Computed values

According to r²SCAN+rVV10, the etch step (*N)3Si(NH2) + HF(g) + NH3(g) → (*N)3SiF + NH3(g) + NH3(g) (HF replacing NH2, with NH3 as the proton's relay) on β-Si3N4(10-10) with NH2 and NH coverages of 4.5 and 4.5 nm⁻² (1.32 nm² cell) has a highest occupied level of the slab (before the step, relative to vacuum) of -4.84 eV, a lowest unoccupied level of the slab (before the step, relative to vacuum) of -0.72 eV, a highest occupied level of the slab (after the step, with any gaseous product gone, relative to vacuum) of -4.95 eV and a lowest unoccupied level of the slab (after the step, with any gaseous product gone, relative to vacuum) of -0.75 eV.
At the rev-vdW-DF2//r²SCAN+rVV10 level, a neutral Si atom on Ge's site in Ge(001)-(2×1)-Cl surface (1.28 nm² cell) (remark: r2SCAN+rVV10 missed its lab check) shows a segregation energy from the ninth atomic layer to the top atomic layer (negative if favourable) of -0.33 eV, a segregation energy from the ninth atomic layer to the second atomic layer (negative if favourable) of 0.03 eV, a segregation energy from the ninth atomic layer to the third atomic layer (between the dimer rows) (negative if favourable) of 0.03 eV, a segregation energy from the ninth atomic layer to the third atomic layer (under a dimer row) (negative if favourable) of -0.02 eV, a segregation energy from the ninth atomic layer to the fourth atomic layer (between the dimer rows) (negative if favourable) of 0.04 eV and a segregation energy from the ninth atomic layer to the fourth atomic layer (under a dimer row) (negative if favourable) of -0.04 eV.
At the r²SCAN-D4//ωB97X-D3(BJ) level, the gas-phase dissociative electron attachment e⁻ + MgCl(OEt) → Mg(OEt) + Cl⁻ (remark: not checked against measurements) shows a thermochemical threshold energy at 0 K of 1.15 eV.
According to PW6B95-D3(BJ)//ωB97X-D3(BJ), the gas-phase protolysis WF6 + H2O2 → W(OOH)F5 + HF (remark: the same calculation in ωB97M-V missed its lab check on activation energies) has an activation enthalpy at 298 K (from separated reactants, singlet path) of 74.3 kJ/mol.
At the r²SCAN+rVV10 level, a top Ga atom (originally bonded to 3 F and 2 O) carrying 2 H (the surface has 2 F fewer) on fluorinated β-Ga2O3(010) with 11.6 F/nm² (1.37 nm² cell) (remark: a state may be metastable; the surface is metastable, as it has a lower form) shows a Bader charge of the Ga atom of 1.53 e, a total Bader charge of the ligands of -0.72 e, an outward displacement of the Ga atom of 0.02 Å, a length of the Ga atom's shortest bond to the surface of 1.87 Å and a number of the Ga atom's remaining bonds to the surface of 2.
According to ωB97M-V//ωB97X-D3(BJ), the gas-phase ligand exchange Ir(acac)(CO)2 + SiCl4 → IrCl(CO)2 + SiCl3OC(CH3)(CHC(CH3)(O)) (acac: acetylacetonate) has a Eckart tunneling factor at the highest transition state (100 °C) of 1, a Eckart tunneling factor at the highest transition state (200 °C) of 1, a Eckart tunneling factor at the highest transition state (300 °C) of 1 and a Eckart tunneling factor at the highest transition state (400 °C) of 1.
According to r²SCAN on HSE06 geometries, a silicon vacancy adjacent to a carbon vacancy in 3C-SiC (3C polytype, charge -1, spin 1/2, about Cs symmetry, nucleus: Si with 4 C at 1.83 to 1.91 Å, 1.83 Å from the atom with the most spin) has a net spin on the atom (in its Voronoi cell) of 0.003 electrons.
At the RPBE on r²SCAN geometries level, Rh_W substitutional defect in amorphous WN (mean over sites) (remark: not checked against measurements; a learned potential made the glass; some hops end in hardly any well; some hops differ from the host atom's; sites were chosen for an easy hop of the host's atom) shows an activation energy of the vacancy hop relative to W's own (barrier difference less binding) of -0.18 eV.
At the B2GP-PLYP-D3(BJ)//ωB97X-D3(BJ) level, the fragmentation of an isolated SiF2(NiPr2) molecule into SiF2⁻ and NiPr2 upon electron attachment (remark: not checked against measurements) shows a thermochemical threshold energy at 0 K of 1.79 eV.
According to r²SCAN on HSE06 geometries, an oxygen vacancy in monoclinic HfO2 (P2_1/c, No. 14) (charge -2, spin 1, on the O site with 4 Hf at a mean 2.20 Å, about C1 symmetry) (remark: the ground state is unsure) has a net spin on all the Hf atoms of 1.38 electrons and a net spin on all the O atoms of 0.62 electrons.
At the PBEsol on HSE06 geometries level, a Si dangling bond (backed by two Si and one O) (charge +1; 1.0 Å into the Si from the Si/SiO2 interface at the channel's lower face; nearest its centre are Si at 0.0 Å, O at 1.6 Å and Si at 2.3 Å) in a stack of aluminum-doped HfO2/SiO2 on (001) silicon (remark: atoms' shifts narrowly missed their lab check; one small model of the interface) shows an initial-state Si 2p binding-energy shift caused by the defect (mean over 2 atoms 3.8 Å from the defect's centre) of 0.33 eV, an initial-state Si 2p binding-energy shift caused by the defect (mean over 2 atoms 3.9 Å from the defect's centre, the lower in value of 2 sorts there) of 0.31 eV, an initial-state Si 2p binding-energy shift caused by the defect (one atom 3.9 Å from the defect's centre, the higher in value of 2 sorts there) of 0.43 eV, an initial-state Si 2p binding-energy shift caused by the defect (one atom 4.0 Å from the defect's centre, the lower in value of 2 sorts there) of 0.30 eV, an initial-state Si 2p binding-energy shift caused by the defect (one atom 4.0 Å from the defect's centre, the higher in value of 2 sorts there) of 0.37 eV and an initial-state O 1s binding-energy shift caused by the defect (one atom 4.1 Å from the defect's centre) of 0.32 eV.
According to ωB97M-V/SMD//B3LYP-D4, the first intermediate in the aqueous cleavage of the B-O bond of B(OH)2-OSi(OH)3 (a cluster model of borosilicate glass) by water (helped by F⁻) (3 further explicit waters, etchant at 1 mol/L, associative path; at this point: adduct) has a B-O Wiberg bond order (bond to the leaving group) of 0.77, an intrinsic atomic orbital charge on the central B of 0.89 e and an intrinsic atomic orbital charge on the leaving O of -0.90 e.
According to PBE0-D3(BJ)//ωB97X-D3(BJ), the gas-phase dissociative electron attachment e⁻ + HNMe2 → NHMe⁻ + CH3 (parent molecule: dimethylamine) (remark: not checked against measurements) has a thermochemical threshold energy at 0 K of 3.06 eV.
At the r²SCAN+rVV10//rev-vdW-DF2 level, Mo(PhEt)2 adsorbed on Mo(321) (PhEt: ethylbenzene) (remark: the same calculation in rev-vdW-DF2 missed its lab check on binding energies) shows a harmonic free energy of adsorption at 10 Pa (200 °C) of -5.12 eV, a harmonic free energy of adsorption at 10 Pa (300 °C) of -4.83 eV and a harmonic free energy of adsorption at 10 Pa (400 °C) of -4.55 eV.
At the RPBE-D3//r²SCAN+rVV10 level, the SiF4/Si(100) adsorption system, bare p(2×2) substrate with buckled dimers (coverage 0.85 per nm², reacted: split into SiF3 (on Si) and F (on Si), 1 Si-F bond opened) (remark: the same calculation in r2SCAN+rVV10 missed its lab check; other products may be lower) shows a reactive adsorption energy from the gas (negative if exothermic) of -1.58 eV.
According to LC-ωPBE-D3(BJ)/SMD//B3LYP-D4, the aqueous cleavage of the Si-O bond of Si(CH3)(OH)2-OSiH3 (a cluster model of a low-k organosilicate) by water (helped by F⁻) (3 further explicit waters, etchant at 1 mol/L, associative path) (remark: this method missed its lab check) has a Gibbs energy of the reactant complex relative to the separated reactants (25 °C) of 14.6 kJ/mol, a Gibbs energy of the first transition state relative to the separated reactants (Si-O forms, 25 °C) of 80.1 kJ/mol, a Gibbs energy of the intermediate relative to the separated reactants (adduct, 25 °C) of 76.0 kJ/mol, a Gibbs energy of the second transition state relative to the separated reactants (Si-O breaks and H transfer, 25 °C) of 106.3 kJ/mol and a Gibbs energy of the product complex relative to the separated reactants (25 °C) of 24.4 kJ/mol.
At the transition-state theory with Eckart tunneling on ωB97M-V//ωB97X-D3(BJ) level, the gas-phase reaction HF + cyclo[OSiH2OSiH2OSiH2OSiH2] → HOSiH2OSiH2OSiH2OSiH2F (second reactant: a molecular model of a siloxane ring of four Si; surface modeled: silica) (remark: not checked against measurements) shows a log10 of the rate constant in cm³ molecule⁻¹ s⁻¹ (100 °C, high-pressure limit) of -22.7, a log10 of the rate constant in cm³ molecule⁻¹ s⁻¹ (200 °C, high-pressure limit) of -20.6, a log10 of the rate constant in cm³ molecule⁻¹ s⁻¹ (300 °C, high-pressure limit) of -19.3 and a log10 of the rate constant in cm³ molecule⁻¹ s⁻¹ (400 °C, high-pressure limit) of -18.3.
At the ωB97M-V/C-PCM//B3LYP-D4 with no outer waters and a literature proton hydration energy level, the formation of neutral [In(C2O4)(OH)(H2O)3] and H⁺ from the [In(C2O4)(H2O)4]⁺ cation in water (ligand, in any protonation state: oxalate) (remark: the same calculation in ωB97M-V/SMD missed its lab check) shows a pKa at 25 °C of -5.3.
According to HSE06, interstitial Cr in cubic Sc2O3 (Ia-3) (remark: a lower state may be missing; less sure for a partly filled d or f shell; a charge may not be stable; the carriers may be the host's own; the host's gap may be too narrow; this method missed its lab check) has a transition level above valence band (+4/+3) of 0.25 eV and a transition level below conduction band (+4/+3) of 5.46 eV.
According to scalar-relativistic CCSD(T), an isolated pair of neutral P and Ar atoms (lowest electronic state found, head-on collision, by centre-of-mass energy) (remark: not checked against measurements) has a distance of closest approach (at 1000 eV) of 0.4338 Å and a distance of closest approach (at 3000 eV) of 0.2697 Å.
At the r²SCAN+rVV10 level, wurtzite GaN alloyed with Ca and Sn at 25% and 25% of the cation sites, respectively (stress-free, one quasi-random Ga24Ca12Sn12N48 cell, single domain) (remark: not checked against measurements; the gap is narrow, which makes responses unsure) shows an elastic constant C11 of 217 GPa, an elastic constant C12 of 108 GPa, an elastic constant C13 of 98 GPa, an elastic constant C33 of 213 GPa and an elastic constant C44 of 58 GPa.
At the r²SCAN + T-matrix and Boltzmann transport level, Ga on In's site in bixbyite In2O3 (Ia-3) (S6-symmetric In site, charge +2, no free-carrier scattering, 1e20 defects/cm³) (remark: this method missed its lab check on dopants that give free carriers; the defect's scattering is probably a little low; rough, as an atom is too loosely held to be harmonic) shows a mean phonon-defect scattering rate (0.5 THz) of 0.21 ns⁻¹, a mean phonon-defect scattering rate (1 THz) of 4.0 ns⁻¹, a mean phonon-defect scattering rate (1.5 THz) of 31 ns⁻¹, a mean phonon-defect scattering rate (2 THz) of 97 ns⁻¹, a mean phonon-defect scattering rate (3 THz) of 120 ns⁻¹ and a mean phonon-defect scattering rate (4 THz) of 110 ns⁻¹.
At the r²SCAN ΔSCF level, a Zn atom (with a share of the trapped electrons; neighbours O at 1.94, 2.11 and 2.11 Å; nearest metal In at 2.57 Å; 3.01 Å from the defect) at interstitial H (charge -1; as a hydroxyl; nearest metals Ga at 2.4 Å, Zn at 2.5 Å, Ga at 2.7 Å, In at 2.9 Å and Zn at 3.0 Å) in amorphous InGaZnO4 of low density (5.53 g/cm³) (remark: not checked against measurements; a learned potential made the glass; metals trap two of the electrons, and in HSE06 such forms are almost never as stable as charge +1; includes a lasting rearrangement of the glass; without the cell's charged background, about 0.2 eV higher per unit of positive charge) shows a core-level Zn 2p binding-energy shift (relative to its element's mean in the defect-free film) of -0.19 eV.
According to scalar-relativistic r²SCAN, an isolated pair of neutral Ni and Ru atoms (lowest electronic state found, relative to the separate atoms) (remark: not checked against measurements) has an interaction energy (0.3 Å apart) of 7886.1 eV, an interaction energy (0.35 Å apart) of 5297.6 eV, an interaction energy (0.4 Å apart) of 3670.8 eV, an interaction energy (0.45 Å apart) of 2618.8 eV, an interaction energy (0.5 Å apart) of 1922.4 eV and an interaction energy (0.6 Å apart) of 1021.9 eV.
At the r²SCAN-D4//ωB97X-D3(BJ) level, the gas-phase dissociative electron attachment e⁻ + Si(CH2Ph)Cl3 → Si(CH2Ph)Cl2 + Cl⁻ (remark: not checked against measurements) shows a thermochemical threshold energy at 0 K of 1.08 eV.
According to HSE06 on r²SCAN geometries, an O atom (bonded to 3 Ga at 1.81 to 1.97 Å) in In-Ga-O in the amorphous phase (In:Ga at. ratio 1:5) (defect-free, quenched sample 1) (remark: such values missed their lab check; a learned potential made the glass) has a quadrupole coupling C_Q of ¹⁷O of 5.65 MHz.
At the r²SCAN level, the hcp Ru(0001) / P-3m1 Pt2Al3(11-20) junction (listed from the bottom up, matched at 12:2 surface cells, strained by up to 2.1%, close-packed rows parallel) (remark: an idealized interface) shows a net Bader charge per area of the lower Ru of -4.0 e/nm² and a net Bader charge per area of the upper Pt2Al3 of 4.0 e/nm².
According to optB88-vdW//rev-vdW-DF2, the reaction Ni(CH2CHCH2)(Cp)* → Ni(Cp)* + CH2CHCH2* on Ni/Si-terminated NiSi(111) (remark: the same calculation in rev-vdW-DF2 missed its lab check) has an activation barrier from the adsorbed reactant of 0.48 eV and an energy of the transition state relative to the gas-phase reactant of -1.56 eV.
At the harmonic transition-state theory on RPBE//rev-vdW-DF2 level, MoO(NH2)Cl(ad) → MoO(NH)Cl(ad) + H(ad) on β-Mo2N(001) (Mo/N-terminated) shows a log10 of the forward rate constant in s⁻¹ (200 °C) of 0.5, a log10 of the forward rate constant in s⁻¹ (300 °C) of 2.8, a log10 of the forward rate constant in s⁻¹ (400 °C) of 4.3 and a log10 of the backward rate constant in s⁻¹ (300 °C, per site at unit coverages) of 2.7.
According to r²SCAN, a free-standing (0001) nanofilm (thickness 0.8 nm) of MoP (P-6m2, No. 187) (5 atomic layers, both faces P-terminated, 300 K, current along [1-100]) (remark: not checked against measurements) has a ballistic conductance per width of 8.18 G₀/nm, a ballistic conductance per cross-sectional area of 0.798 ×10¹⁵ S/m², a ratio to the bulk's ballistic conductance per area of 1.34 and a ratio to the bulk's conductivity (at the same constant relaxation time) of 0.598.
According to r²SCAN+rVV10, a parallel bilayer of WS2 on MoS2 in AbA BcB stacking (sites lettered from the bottom, anions in capitals, strained to a common lattice) (remark: not checked against measurements) has an interlayer spacing between the facing atomic planes of 3.126 Å, an electrostatic potential step (vacuum above minus below) of -22.3 mV, an interlayer shear mode of rigid layers of 18.8 cm-1, an interlayer breathing mode of rigid layers of 32.5 cm-1 and an electron transfer from the lower layer to the upper of 0.72 ×10¹² cm⁻².
At the RPBE on rescaled r²SCAN geometries level, a free-standing [110] nanowire (d = 1.28 nm) of W (Im-3m, No. 229) (36 atoms per repeat) (remark: not checked against measurements) shows an excess energy over the bulk crystal (0 K) of 1.097 eV/atom and an excess energy per nominal surface area (0 K) of 3.46 J/m².